DFT results

Task: estimate the optB88-vdW//rev-vdW-DF2 result for NH2N adsorbed on Rh(211) (remark: the same calculation in rev-vdW-DF2 missed its lab check).
Answer: E_form using NH3 gas and H2 gas as references 0.85 eV

Q: What does r2SCAN+rVV10//rev-vdW-DF2 give for CHCHCHCHCC on the (110) surface of molybdenum (remark: the same calculation in rev-vdW-DF2 missed its lab check)?
A: The E_form using CH4 gas and H2 gas as references is 4.95 eV.

Q: What does r2SCAN+rVV10//rev-vdW-DF2 give for cyclo[CCCH2CH2CHCHCH2CH] adsorbed on Ru(0001) (remark: the same calculation in rev-vdW-DF2 missed its lab check)?
A: The E_form using CH4 gas and H2 gas as references is 7.12 eV.

Task: estimate the HISS result for nitrogen substituting for oxygen in amorphous InGaZnO4 generated with a cooling rate of 270 K/ps (parent site O, CN = 3: Ga 1.82 Å, In 2.14 Å, In 2.32 Å, Fermi level: CBM, references: ½N2, ½O2) (remark: a learned potential made the glass; not checked against measurements, and a related check on crystals missed; one site in one model).
Answer: ΔE_f (charge +1) 5.46 eV and ΔE_f (charge -1) 3.41 eV